Simulation summary

We ran r2SCAN on Ba₂PbO₃ [#198] and found that its theoretical density is 6.23 g/cm3, its energy relative to competing phases is 121 meV atom⁻¹ and its crystal binding energy relative to isolated atoms is 4.77 eV atom⁻¹. When MgZn₂Be₂Te₅ [#119] is calculated with r2SCAN, the theoretical density is 4.98 g/cm3, the energy relative to competing phases is 33 meV atom⁻¹ and the crystal binding energy relative to isolated atoms is 2.95 eV atom⁻¹. When K₂HgGeSe₄ [#121] is calculated with r2SCAN+rVV10, the theoretical density is 5.12 g/cm3, the energy relative to competing phases is -15 meV atom⁻¹ and the crystal binding energy relative to isolated atoms is 3.02 eV atom⁻¹. When Sc₁₅Ru₈OsPt₇Si [#8] is calculated with PBEsol, the theoretical density is 9.89 g/cm3, the energy relative to competing phases is 51 meV atom⁻¹ and the D(E_F) is 0.22 per eV per atom.